Calculated properties

Compound; Space group; System; Functional; Remark; Result; measured
diamond cubic Sn; -; -; rSCAN; -; density of states within about 0.4 eV of the Fermi level 0.059 states/eV per atom; -
Ir2PdSi2; P4/mbm; (100) facet, film thickness 10.5 Å; DFT-LDA; doubtful: it includes the strain energy of another functional's geometry; surface energy 2.47 J/m²; -
AuAlSeS; Cm; -; DFT (PBEsol); doubtful; hole mass (harmonic mean over directions) 0.562 m_e; -
VMoTaO6; P-421m; (001) facet, film thickness 17.1 Å; DFT (r2SCAN); -; "mean distance to the nearest neighbour 1.908 Å; distance between the film's outermost nuclei 15.87 Å; shortest distance between two atoms 1.848 Å"; -
Fe2Co3; -; slab cut parallel to the (0001) plane, thickness ≈ 10 Å, indexed as {111} in the underlying cubic cell, Ru substituted for the outermost Fe; DFT (PBEsol); -; work function 5.33 eV; -
Mn2CoAl; P4mm; -; hybrid DFT (HSE06); doubtful: it includes the strain energy of another functional's geometry; energy of formation -0.06 eV per atom; -
YScZnIn; F-43m; (110) facet, film thickness 5.0 Å; MS1; doubtful: it includes the strain energy of another functional's geometry; surface energy 1.10 J/m²; -
Ti3Ta4VC4; P3m1; hafnium-on-titanium substitution (Hf_Ti) (site 1 of 3), 1-in-12 replacement; r²SCAN+SOC; doubtful: it includes the strain energy of another functional's geometry; substitution energy 0.13 eV; -
scheelite-type LuVO4; I41/a; Ca substituting for Lu, 1 in 4; r²SCAN+rVV10; -; "net spin moment of the cell 1 μB; largest spin moment on one atom 0.112 μB"; -
Sc5IrPt4; P4/mmm; neutral scandium vacancy defect (Vac_Sc) (site 2 of 3), supercell size: 40 atoms; DFT (PBEsol); -; density of states within about 0.4 eV of the Fermi level 0.586 states/eV per atom; -
Co; Fm-3m; (111) facet, film thickness 4.0 Å; PET-OMat-S (machine-learned potential); -; surface energy 2.03 J/m²; Co (Fm-3m): mean surface energy 2.282 J/m² (high temperature, near melting point)
Hg3STe2; Cmc21; (010) facet, film thickness 7.7 Å; HISS; -; computed smallest direct gap 1.667 eV; -
CoVO4; C2/m; (001) facet, film thickness 17.8 Å; PET-OMat-S (machine-learned potential); -; surface energy 0.46 J/m²; -
TiAlBr5Cl; P1; -; MACE-MPA-0 (machine-learned potential); -; volume 26.5 Å³ per atom; -
Y8CoCu3S4; Cm; -; DFT (r2SCAN); -; energy of formation -1.26 eV per atom; -
La2Pd5P2; P4/mmm; selenium-on-phosphorus substitution (Se_P), 1-in-8 replacement; hybrid DFT (HSE06); doubtful: this method may have relaxed the cell to another structure than the given one; substitution energy 0.55 eV; -
Zr5Al3; I4/mcm; (101) surface, 4.8 Å film; DFT (r2SCAN); -; computed band gap 0.00 eV; -
Ca2Ir3PtSi4; C222; iron-on-iridium substitution (Fe_Ir) (4-fold site), 1-in-9 replacement; MACE-MPA-0 (machine-learned potential); -; substitution energy 0.96 eV; -
Sr2CaCu2; P4/mbm; neutral Ar interstitial, 30-atom cell, from the pure elements; r²SCAN+SOC; doubtful: it includes the strain energy of another functional's geometry; defect formation energy 2.61 eV; -
Pt9AlSn2; P4/mmm; zinc-on-platinum substitution (Zn_Pt) (site 3 of 4), 1-in-36 replacement; r²SCAN+rVV10; -; density of states within about 0.4 eV of the Fermi level 0.340 states/eV per atom; -
Zr3Au; P4/mmm; (110) facet, film thickness 6.8 Å; r²SCAN+SOC; -; density of states within about 0.2 eV of the Fermi level 1.260 states/eV per atom; -
BaV2O6; C222; titanium-on-vanadium substitution (Ti_V) (site 1 of 2), 1-in-6 replacement; DFT (r2SCAN); -; "net spin moment of the cell 1 μB; largest spin moment on one atom 0.467 μB"; -
Nb3In; P4/mmm; neutral indium vacancy defect (Vac_In), niobium-rich, 32 atoms/cell; DFT (r2SCAN); -; defect formation energy 2.48 eV; -
Y3Rh2NiIn3; P31m; -; hybrid DFT (HSE06); -; density of states within about 0.4 eV of the Fermi level 0.514 states/eV per atom; -
GeS2; I-42d; magnesium-on-germanium substitution (Mg_Ge), 1-in-10 replacement; DFT (PBEsol); -; "net spin moment of the cell 1.995 μB; largest spin moment on one atom 0.196 μB"; -
Cd3ZnHg2O6; C2/m; -; TM; -; mean electron mass 0.82 electron masses; -
La2AuAl7; P4mm; neutral La vacancy (next to 16 Al), 40-atom cell; DFT (r2SCAN); -; "mean outward shift of the defect site's first shell of neighbours -0.023 Å; largest shift of a host atom 0.065 Å"; -
Ru4Ir4Co; I4/mmm; (100) facet, film thickness 8.0 Å; hybrid DFT (HSE06); -; "density of states within about 0.2 eV of the Fermi level 0.667 states/eV per atom; spin polarisation near the Fermi level -13.03 %; largest spin moment on one atom 2.257 μB"; -
SrCuAs; -; slab cut parallel to the (11-20) plane, ca. 8 Å thick, in the ordered crystal's own setting, outermost As sites occupied by Sb; HISS; -; computed band gap 0.31 eV; -
HfZrCoSi2; C2/m; (010) facet, film thickness 5.8 Å; PET-OMat-S (machine-learned potential); -; surface energy 2.25 J/m²; -
Pb7S6Te; R-3m; -; hybrid DFT (HSE06); -; energy of formation -0.55 eV per atom; -
PdGeSe3; C2/m; silicon-on-germanium substitution (Si_Ge), 1-in-6 replacement; hybrid DFT (HSE06); -; "computed widest gap near the Fermi level 1.692 eV; computed gap between filled and empty levels 1.692 eV"; -